DFT results

Lu2MgSe4 (space group #227) by r²SCAN+rVV10 -> energy above the ground-state hull 0.0 meV per atom, E_coh per atom 5.03 eV per atom, density 6.18 g/cm3
1T-SnSe2 (space group P-3m1), holes by PBEsol on HSE06 bands+SOC (remark: Along at least one direction, the mobility isn't converged) -> drift mobility along the a axis at 300 K 19 cm²/Vs, drift mobility along the c axis at 300 K 31 cm²/Vs
Ba2NiO4 (space group #139) by r²SCAN+U -> one-dimensional rms displacement of Ba atoms at 298 K 0.077 Å, one-dimensional rms displacement of Ni atoms at 298 K 0.066 Å, one-dimensional rms displacement of O atoms at 298 K 0.090 Å
TeSe2 (space group #164), valence-band holes by r²SCAN+SOC (remark: The undoped crystal's own electrons and holes change the coefficient by 10 μV/K or more up to 10¹⁹ per cm³ at 300 K, up to 10²⁰ at 600 K and up to 10²⁰ at 900 K, and the second set's often at heavier doping and lower temperature too. Those values hang on the gap, and on giving electrons and holes the same relaxation time. r2SCAN usually makes a gap too narrow. HSE06 gives these bands a gap of 0.15 eV) -> maximum power factor divided by relaxation time at 300 K with a Seebeck coefficient magnitude of at least 100 μV/K 28 ×10¹⁰ W/(m K² s)